Computed values

Compound	Space group	Case	Method	Remark	Result
monoclinic ordered In0.5Ga0.5Se	No. 8	nanosheet, thickness 1 layer	PBE+D3(BJ)	-	calculated smallest direct gap 1.862 eV
tetragonal GaIn2Sb3	No. 119	Cd-on-Ga substitution, 1 out of 5	HSE	-	calculated gap between the highest occupied and lowest unoccupied levels 0.000 eV; largest atomic spin magnetic moment 0.125 μ_B
tetragonal InNi2Ti2	No. 136	-	GGA-PBEsol	-	calculated bandgap 0.00 eV
ordered Zr0.5Ti0.5Te2	-	nanosheet	r2SCAN+SOC	-	D(E) averaged from about 0.4 eV below to about 0.4 eV above E_F 0.336 states/eV per atom
CO4Si	-	(010)-oriented slab, thickness ≈ 8 Å, indices referred to the ordered cell, Te substituted for the outermost O	HSE	-	electron affinity 3.35 eV
TiSiO4	P21	-	GGA-PBEsol	-	calculated bandgap 4.13 eV
PtGe2	Pnnm	(001) surface, 5.8 Å film	GGA-PBEsol	-	work function Φ 4.68 eV
trigonal Ge2SbScTe5	No. 156	neutral Te-site vacancy (next to 3 Sc), supercell size: 36 atoms	rev-vdW-DF2	doubtful	total magnetic moment per cell 0.454 μ_B; largest atomic spin magnetic moment 0.072 μ_B
tetragonal ordered GaP0.5Sb0.5	No. 115	neutral Sb-site vacancy, supercell size: 32 atoms, reference: pure elements	GGA-PBE	-	defect formation enthalpy ΔH_f 1.74 eV
SiGe	Cm	Bi substituting for Ge (site 5 of 5), 1 in 15	GGA-PBEsol	-	lattice constant a 6.889 Å; lattice parameter b 3.964 Å; cell length c 16.25 Å; mean distance between the dopant and its 4 nearest neighbours 2.661 Å; change in cell volume per atom 2.399 %
SnGeTe2	P4/mmm	(110) surface, 12.2 Å film	r²SCAN	-	electron affinity 3.81 eV
S2SeSnTeZr	-	nanosheet	GGA-PBEsol	doubtful	work function Φ 5.21 eV